Calculated properties

At the r²SCAN level, CuZn$_3$O(PO$_4$)$_2$ (11$\bar{1}$) (C2/m) (terminated by O over O (out of ZnO), Zn (out of ZnO) and P, from the bulk band edges) shows an electron affinity of 5.49 eV.
According to HSE06, Gd(NO$_3$)(OH)$_2$ (001) (P2$_1$) (terminated by O (out of NO$_2$) over NO (out of NO$_2$) and O, from the bulk band edges) has an electron affinity of 4.33 eV.
According to r²SCAN, SrRhTeO$_6$ (10$\bar{1}$0) (P$\bar{3}$1c) (terminated by Te (out of RhTe) over a half layer of O, a half layer of O, Rh (out of RhTe) and Sr$_2$O$_4$, from the bulk band edges) has an electron affinity of 5.27 eV.
According to r²SCAN+rVV10, ordered GaSe$_{0.5}$S$_{0.5}$ (0001) (P$\bar{3}$m1) (terminated by S over Ga, from the bulk band edges) has an electron affinity of 3.96 eV.
According to HSE06, MgZn$_2$S$_3$ (100) (Cmc2$_1$) (terminated by ZnS over MgS, from the bulk band edges) has an electron affinity of 3.25 eV.
At the HSE06 level, InTeCl (100) (P2$_1$/c) (terminated by TeCl over In, from the bulk band edges) shows an electron affinity of 4.17 eV.
According to r²SCAN+U, W(PO$_4$)F (001) (C2/c) (terminated by PF over O, from the bulk band edges) has an electron affinity of 4.19 eV.
According to r²SCAN, Ge(SeO$_3$)$_2$ (011) (P2$_1$/c) (terminated by O over Se and O, from the bulk band edges) has an electron affinity of 3.21 eV.
According to r²SCAN, La$_5$Gd$_3$O$_{12}$ (001) (P1) (terminated by LaO$_2$ over O and 2 La, from the bulk band edges) has an electron affinity of 0.21 eV.
According to r²SCAN, the (001) surface of ErSF (P4/nmm) (ending in S over Er, from the bulk band edges) (remark: 4f levels left out) has an electron affinity of 5.18 eV.
According to r²SCAN, the (100) surface of K4B10O15(OH)4 (C2/c) (ending in H over half a plane of O, B, K, half a plane of O, O and O, from the bulk band edges) has an electron affinity of -0.21 eV.
At the HSE06 level, the (100) surface of RhSbO4 (I41md) (ending in O over RhSbO2, from the bulk band edges) shows an electron affinity of 5.58 eV.
According to HSE06, NdP$_5$ (110) (P2$_1$/m) (terminated by P over P and P, from the bulk band edges) (remark: 4f levels left out) has an electron affinity of 4.86 eV.
At the HSE06 level, orthorhombic MgGeN$_2$ (110) (terminated by MgN over Mg, from the bulk band edges) shows an electron affinity of 1.76 eV.
According to HSE06, ZrSe$_2$S (100) (P2$_1$/m) (terminated by Se over S, from the bulk band edges) has an electron affinity of 4.45 eV.
According to r²SCAN, the (01-15) surface of delafossite CuScO2 (R-3m) (ending in half a plane of Cu over ScO2, from the bulk band edges) has an electron affinity of 2.09 eV.
According to r²SCAN, BaSr$_3$Ti$_4$O$_{12}$ (100) (P4/mmm) (terminated by Ti$_4$O$_8$ over BaSr$_3$O$_4$, from the bulk band edges) has an electron affinity of 4.49 eV.
At the HSE06 level, tetragonal Sr$_2$MgWO$_6$ (001) (terminated by MgWO$_4$ over Sr$_2$O$_2$, from the bulk band edges) shows an electron affinity of 2.56 eV.
At the r²SCAN+rVV10 level, MgHg$_2$CdTe$_4$ (110) (I$\bar{4}$2m) (terminated by Hg$_2$Te$_2$ over MgCdTe$_2$, from the bulk band edges) shows an electron affinity of 4.81 eV.
At the HSE06 level, Ga$_4$SnSb$_2$Se (001) (I$\bar{4}$2m) (terminated by a half layer of Sb over 2 Ga, from the bulk band edges) shows an electron affinity of 4.21 eV.
At the r²SCAN+rVV10 level, the (103) surface of Sr8Bi4OF2 (I4/mmm) (ending in half a plane of SrO over Sr, from the bulk band edges) shows an electron affinity of 1.15 eV.
At the HSE06 level, the (001) surface of Cs2(UO2)2(SO4)3 (P-421m) (ending in half a plane of Cs over Cs, from the bulk band edges) shows an electron affinity of 2.78 eV.
According to HSE06, Mg$_6$HfS$_8$ (100) (Fm$\bar{3}$m) (terminated by Mg$_4$S$_4$ over Mg$_2$HfS$_4$, from the bulk band edges) has an electron affinity of 2.71 eV.
According to HSE06, NaMoSbO$_5$ (110) (P2$_1$/c) (terminated by O over O, O, Mo and MoSbO, from the bulk band edges) has an electron affinity of 4.02 eV.
At the HSE06 level, the (001) surface of Lu2Ti2O7 (C2/m) (ending in half a plane of O over Ti, from the bulk band edges) shows an electron affinity of 2.92 eV.
According to r²SCAN+rVV10, tetragonal Ag$_2$HgI$_4$ (102) (terminated by I over Ag$_2$HgI$_2$, from the bulk band edges) has an electron affinity of 4.62 eV.
At the r²SCAN level, SrErCuS$_3$ (130) (Cmcm) (terminated by Cu over SrS, from the bulk band edges) (remark: 4f levels left out) shows an electron affinity of 2.62 eV.
At the r²SCAN+rVV10 level, Mg$_2$Sn$_2$As$_3$P (001) (C2) (terminated by a half layer of As over Mg, from the bulk band edges) shows an electron affinity of 3.63 eV.
According to HSE06, ZrMoO$_5$ (001) (C2/c) (terminated by a half layer of Zr over O, from the bulk band edges) has an electron affinity of 5.30 eV.
At the r²SCAN+rVV10 level, CuInGeSe$_4$ (001) (I$\bar{4}$) (terminated by 2 Se over CuIn, from the bulk band edges) shows an electron affinity of 4.45 eV.
According to HSE06, Pb$_2$Ti$_4$O$_9$F$_2$ (110) (C2/m) (terminated by Pb over O, from the bulk band edges) has an electron affinity of 3.37 eV.
According to r²SCAN, Bi$_3$In$_5$S$_{12}$ (20$\bar{1}$) (C2/m) (terminated by a half layer of In over 2 S, from the bulk band edges) has an electron affinity of 5.15 eV.